Computed values

According to DFT (r2SCAN), MgMoO4 in I41/a has a lowest ω_opt(Γ) (< 0 if imaginary) of 100.7 cm⁻¹. According to DFT (r2SCAN), HfZrCu2 in P4mm has a lowest ω_opt(Γ) (< 0 if imaginary) of 124.5 cm⁻¹. According to AM05, WMoO6 in R3m has a lowest ω_opt(Γ) (< 0 if imaginary) of 24.15 cm⁻¹. According to DFT (PBEsol), YAlF₆ in Fm3̄m (+1.5% biaxial strain in the (001) plane) has a lowest ω_opt(Γ) (< 0 if imaginary) of 53.25 cm⁻¹, a mean electronic dielectric constant ε_∞ of 1.962, a static refractive index n(0) averaged over directions of 1.401 and a signed birefringence (n_ε − n_ω) of -0.003. At the SevenNet-l3i5 (machine-learned potential) level, La2O2Te in P-3m1 shows a lowest ω_opt(Γ) (< 0 if imaginary) of 81.15 cm⁻¹. At the DFT (PBEsol) level, MgZn3Se3Te in P3m1 (-0.5% biaxial strain in the (11-20) plane) shows a lowest ω_opt(Γ) (< 0 if imaginary) of 36.85 cm⁻¹. According to DFT (r2SCAN), LaIr₂B₂N in I4/mmm (+1.6% uniaxial strain along [001]) has a lowest ω_opt(Γ) (< 0 if imaginary) of 102.1 cm⁻¹. At the PET-MAD-S 1.6 (machine-learned potential) level, Si₂CN₄ in Aea2 (+2.4% uniaxial strain along [100]) shows a lowest ω_opt(Γ) (< 0 if imaginary) of 107.1 cm⁻¹. At the DFT (PBEsol) level, Ti3In in I4/mmm (-1% uniaxial strain along [001]) shows a lowest ω_opt(Γ) (< 0 if imaginary) of 139.4 cm⁻¹. According to DFT (r2SCAN), Pd₃Zn in Pm3̄m (+0.75% biaxial strain in the (001) plane) has a lowest ω_opt(Γ) (< 0 if imaginary) of 128.2 cm⁻¹. At the DFT (PBEsol) level, Ti2CP in P63/mmc shows a lowest ω_opt(Γ) (< 0 if imaginary) of 154.6 cm⁻¹, a phonon resistivity ρ_ph perpendicular to c at T = 300 K of 41.19 μΩ cm, a c-axis electron-phonon resistivity at 300 K of 28.02 μΩ cm, a total EPC strength λ of 0.684 and an electron mean free path (EMFP) at 300 K of 3.335 nm. At the DFT (PBEsol) level, RhCu in I41/amd shows a lowest ω_opt(Γ) (< 0 if imaginary) of 163.9 cm⁻¹, a phonon resistivity ρ_ph perpendicular to c at T = 300 K of 18.54 μΩ cm, a c-axis electron-phonon resistivity at 300 K of 32.20 μΩ cm, a total EPC strength λ of 0.306 and an electron mean free path (EMFP) at 300 K of 5.103 nm. At the hybrid DFT (HSE06) level, Nb₄W in I4/m (remark: doubtful: the k-mesh, or the interpolation on it, may be too coarse) shows a lowest ω_opt(Γ) (< 0 if imaginary) of 146.1 cm⁻¹. According to DFT (PBEsol), AgPbF₆ in P1̄ has a lowest ω_opt(Γ) (< 0 if imaginary) of 52.15 cm⁻¹. At the DFT (r2SCAN) level, InGa₂AlP₄ in Cm shows a lowest ω_opt(Γ) (< 0 if imaginary) of 70.49 cm⁻¹, a mean electronic dielectric constant ε_∞ of 8.899 and a static refractive index n(0) averaged over directions of 2.983. According to PET-OMat-S (machine-learned potential), CaPd₂Sn in R3̄m (+3% uniaxial strain along [1-100]) has a lowest ω_opt(Γ) (< 0 if imaginary) of 69.49 cm⁻¹. At the hybrid DFT (HSE06) level, LuCoIrGe₂ in I4̄m2 (+1.5% biaxial strain in the (001) plane) shows a lowest ω_opt(Γ) (< 0 if imaginary) of 92.11 cm⁻¹. At the DFT (PBEsol) level, TiCr₃ in Immm shows a lowest ω_opt(Γ) (< 0 if imaginary) of 218.1 cm⁻¹. According to DFT (r2SCAN), ilmenite-type zinc metasilicate (-2.25% uniaxial strain along [1-100]) has a lowest ω_opt(Γ) (< 0 if imaginary) of 148.8 cm⁻¹. According to r2SCAN+rVV10, Zr₂SnS₆ in C2/m has a lowest ω_opt(Γ) (< 0 if imaginary) of 55.31 cm⁻¹. At the DFT (PBEsol) level, Ba3BN3 in P4/mmm shows a lowest ω_opt(Γ) (< 0 if imaginary) of -158.5 cm⁻¹. According to hybrid DFT (HSE06), ZrMo₂N in P4/nmm has a lowest ω_opt(Γ) (< 0 if imaginary) of 97.37 cm⁻¹. According to DFT (r2SCAN), Heusler TiCu₂Al has a lowest ω_opt(Γ) (< 0 if imaginary) of 144.4 cm⁻¹. At the DFT (r2SCAN) level, NaAgGa₂S₄ in I4̄ shows a lowest ω_opt(Γ) (< 0 if imaginary) of 53.64 cm⁻¹.